Calculated properties

Sn2SiGe3 (Cm, No. 8) by GGA-PBE → formation energy 0.06 eV/atom
CaMgGe4O10 (P1, No. 1) by r²SCAN → formation energy -2.22 eV/atom
VSnS3Se (Cm) by SevenNet-l3i5 (machine-learned potential) (remark: doubtful: it includes the strain energy of another functional's geometry) → formation energy -0.50 eV/atom
Rh2CdPbGe2 (Cm, No. 8) by GGA-PBE → formation energy -0.13 eV/atom
Mg2Cd2SSeTe2 (Pmm2, No. 25) by LAK (remark: doubtful: it includes the strain energy of another functional's geometry) → formation energy -0.95 eV/atom
SrCaCd2 (Fm-3m, No. 225) by MACE-MPA-0 (machine-learned potential) → formation energy -0.34 eV/atom
GeCr2SiTe6 (R3, No. 146) by r2SCAN+rVV10 (remark: doubtful: it includes the strain energy of another functional's geometry) → formation energy -0.30 eV/atom
corundum-type gallium(III) oxide by r²SCAN (remark: doubtful: it includes the strain energy of another functional's geometry) → formation energy -2.07 eV/atom [experimental value: Ga2O3 (β, monoclinic, C2/m): formation enthalpy = -1089.1 kJ/mol]
Sb3InGa2Se6Te3, isolated sheet by LDA (remark: doubtful: it includes the strain energy of another functional's geometry) → formation energy -0.24 eV/atom
CoNi2B3 (C2/m, No. 12) by r²SCAN (remark: doubtful: it includes the strain energy of another functional's geometry) → formation energy -0.26 eV/atom
Al3In2GaTe3Se3, isolated sheet by rSCAN (remark: doubtful: it includes the strain energy of another functional's geometry) → formation energy -0.62 eV/atom
niobium oxide arsenate (P4/nmm, No. 129) by SevenNet-0 (machine-learned potential) → formation energy -1.89 eV/atom